Calculations on Bi2IO4Pr in P4/mmm with DFT-r2SCAN yield a position of the strongest infrared absorption band of 251 cm^-1, an infrared intensity IIR of the strongest IR-active phonon of 5506 km/mol, a total infrared absorption intensity of 8053 km/mol and a highest polar LO phonon frequency of 509 cm^-1.
Calculations on Ca6Co3ScO12 in C2 with r2SCAN+U and HSE06 yield a position of the strongest infrared absorption band of 475 cm^-1, an infrared intensity IIR of the strongest IR-active phonon of 1590 km/mol, a total infrared absorption intensity of 15102 km/mol and a highest polar LO phonon frequency of 678 cm^-1.
Calculations on GeTe4Y2 in C2/m with r2SCAN+rVV10 and r2SCAN yield a position of the strongest infrared absorption band of 141 cm^-1, an infrared intensity IIR of the strongest IR-active phonon of 785 km/mol, a total infrared absorption intensity of 3122 km/mol and a highest polar LO phonon frequency of 199 cm^-1.
Calculations on Rb4PbBr6 in R-3c with r2SCAN+rVV10 and r2SCAN yield a position of the strongest infrared absorption band of 95 cm^-1, an infrared intensity IIR of the strongest IR-active phonon of 253 km/mol, a total infrared absorption intensity of 778 km/mol and a highest polar LO phonon frequency of 142 cm^-1.
With r2SCAN+rVV10 and HSE06, we obtain for C8H24FeGe4N2S10 in I-4 a position of the strongest infrared absorption band of 383 cm^-1, an infrared intensity IIR of the strongest IR-active phonon of 1483 km/mol, a total infrared absorption intensity of 4967 km/mol and a highest polar LO phonon frequency of 3176 cm^-1.
Calculations on SrCuScTeSe2 in Cmcm with r2SCAN+rVV10 and r2SCAN yield a position of the strongest infrared absorption band of 150 cm^-1, an infrared intensity IIR of the strongest IR-active phonon of 724 km/mol, a total infrared absorption intensity of 2005 km/mol and a highest polar LO phonon frequency of 261 cm^-1.
With DFT-r2SCAN, we obtain for CuInS2SeZr in Cmcm a position of the strongest infrared absorption band of 143 cm^-1, an infrared intensity IIR of the strongest IR-active phonon of 1479 km/mol, a total infrared absorption intensity of 3716 km/mol and a highest polar LO phonon frequency of 317 cm^-1.
With r2SCAN+U and HSE06, we obtain for BaCo2O8P2 in P2_1/c a position of the strongest infrared absorption band of 1023 cm^-1, an infrared intensity IIR of the strongest IR-active phonon of 1821 km/mol, a total infrared absorption intensity of 7860 km/mol and a highest polar LO phonon frequency of 1157 cm^-1.